Crystal & Space group & Case & Theory & Remark & Result \\
\hline
Si(111) capped by a monolayer of H, one on each topmost Si & - & etch step (*Si)2SiF2 + H2O(g) → (*Si)SiF2(OH) + *SiH (H2O breaking the Si-Si back bond; once the site has reacted with 1 HF), lateral cell area of 1.15 nm² & r²SCAN+rVV10 & not checked against measurements & energy of adsorption before the reaction step (negative if bound) -0.23 eV; product energy with respect to the separated reactants -0.79 eV \\
gas-phase reaction Si(vinyl)Cl3 → SiHCl3 + C2H2 & - & - & transition-state theory on ωB97M-V//PBE0-D3(BJ) & not checked against measurements & log10 of the high-pressure-limit rate constant in s⁻¹ at 200 °C -28.7; log10 of the high-pressure-limit rate constant in s⁻¹ at 300 °C -21.4; log10 of the high-pressure-limit rate constant in s⁻¹ at 400 °C -16.2 \\
MoI$_3$ adsorbed on the Si-terminated (10-11) surface of hexagonal MoSi$_2$ & - & - & r²SCAN+rVV10//rev-vdW-DF2 & the same calculation in rev-vdW-DF2 missed its lab check; the surface itself rearranges; some starts fell apart, so it may be short-lived & adsorption energy ΔE$_{ads}$ (exothermic negative) -4.40 eV; E$_{form}$ (ref. Mo(s), HI(g), H$_2$(g)) -3.99 eV \\
Au(111) with 5.2×10¹⁴ Cl/cm² on its terrace & - & etch step *AuCl2 + *Cl → AuCl3(g) (the Au is an adatom, and takes Cl from the terrace), lateral cell area of 1.16 nm² & RPBE//r²SCAN+rVV10 & not checked against measurements; the saddle may be that of another motion & activation energy 0.57 eV; reverse barrier height referenced to the adsorbed products 0.37 eV; overall energy barrier, desorption included (largest energy rise from any state to any later state) 1.13 eV \\
wurtzite AlN & P6$_3$mc, hexagonal & $\mathrm{W_{Al}}$ center, charge state +1, 2 unpaired electrons, free-carrier scattering neglected, defect concentration 1 × 10²⁰ cm⁻³ & HSE06 (partly with r²SCAN force constants) + T-matrix and Boltzmann transport & the same calculation in r2SCAN missed its lab check on dopants that give free carriers; the defect's scattering is probably a little low; leaves out scattering by the defect's spin or reorientation & avg. phonon-defect scattering rate (ΔIFC only, f = 2 THz) 0.77 ns⁻¹; avg. phonon-defect scattering rate (ΔIFC only, f = 3 THz) 5.4 ns⁻¹; avg. phonon-defect scattering rate (ΔIFC only, f = 4 THz) 35 ns⁻¹; avg. phonon-defect scattering rate (ΔIFC only, f = 6 THz) 74 ns⁻¹; avg. phonon-defect scattering rate (ΔIFC only, f = 8 THz) 71 ns⁻¹; avg. phonon-defect scattering rate (ΔIFC only, f = 12 THz) 48 ns⁻¹ \\
first TS on the Sc–N cleavage pathway for attack of HF together with H$_3$O⁺ on the ScN model cluster Sc(OH)$_2$(H$_2$O)-NHSc(OH)$_2$(H$_2$O) in water & - & 3 further explicit waters, etchant at 1 mol/L, its parts already together, a path on which the metal first binds the new group; at this point: Sc-F forms & B3LYP-D4/C-PCM & - & scandium–nitrogen separation along the bond to the leaving group 2.183 angstrom; magnitude of the imaginary frequency ν‡ 114 cm⁻¹; incipient Sc–F bond length 2.926 angstrom; angle between the forming bond and the leaving-group bond 93 deg \\
the aqueous conversion of [VOF4(H2O)]²⁻ (octahedral, doublet) to [VOF4]²⁻ (trigonal bipyramidal, doublet) & - & balanced by liquid water & ωB97M-V/SMD//B3LYP-D4 with 12 explicit outer waters and a learned potential's vibrations & not checked against measurements; unsure by about 10 kJ/mol & standard-state Gibbs free energy change (25 °C) 5.0 kJ/mol \\
amorphous Si3N4 with 4.3 NH2 and 4.3 NH per nm² & - & bis(dimethylamino)dimethylsilane adsorbed, 1.16 nm² cell & ωB97M-V//r²SCAN+rVV10 & not checked against measurements; one patch of a glass that a learned potential made; the slab has a lower form & molecular E$_{ads}$, negative for exothermic adsorption -0.87 eV \\
an O vacancy in amorphous InGaZnO4 (cooled at 3 K/ps) & - & mean over samples, Fermi level at the conduction band minimum, against ½O2 & r2SCAN meta-GGA & a learned potential made the glass; not checked against measurements & formation energy E^f[X^q] of the lowest-energy site, q = +2 2.00 eV; formation energy E^f[X^q] of the lowest-energy site, q = 0 2.80 eV \\
In-Ga-O in the amorphous phase (In:Ga at. ratio 1:5) & - & In atom (bonded to 5 O; 3.74 Å from the defect) at interstitial H (charge +1; as a hydroxyl; nearest metals Ga at 2.5 Å, Ga at 2.5 Å, Ga at 2.7 Å, Ga at 2.8 Å and Ga at 3.1 Å) & HSE06 on r²SCAN geometries & such values missed their lab check, which had only other elements; a learned potential made the glass & C_Q (e²qQ/h) of ¹¹⁵In -341 MHz \\
dissociation step H$_2$(a) → 2 H(a) over Rh(111) with an acac surface density of 2.5 nm⁻² & - & 1.57 nm² cell, acac: acetylacetonate & harmonic transition-state theory on rev-vdW-DF2 & this method missed its lab check on clean surfaces' barriers & log10(k$_f$/s⁻¹) at 200 °C 13.0; log10(k$_f$/s⁻¹) at 300 °C 13.1; log10(k$_f$/s⁻¹) at 400 °C 13.1; log10 of the reverse reaction rate per site in s⁻¹ at unit coverages and 300 °C 10.9; base-10 logarithm of the reaction probability per incident gas molecule at 300 °C, if not blocked by the layer 0.0 \\
addition channel of the gas-phase WOF$_4$ + H$_2$ reaction leading to WH(OH)F$_4$ & - & - & ωB97X-D3(BJ) & - & H–H distance of the broken bond in the product 3.87 angstrom; product-state H–H bond order from Mayer analysis (bond broken in the reaction) 0.00; new W–H bond length in the product 1.70 angstrom; W–H Mayer bond order in the product (new bond) 0.95; new H–O bond length in the product 0.97 angstrom; H–O Mayer bond order in the product (new bond) 0.93 \\